Simulation summary

[r²SCAN] KNaV2O6 in C2/c: mean longitudinal optical phonon energy = 53 meV
[r²SCAN] As3Ga4N in P-43m, #215: orientation-averaged linear CTE (1000 K) = 8.4 ppm/K, orientation-averaged linear CTE (1300 K) = 8.5 ppm/K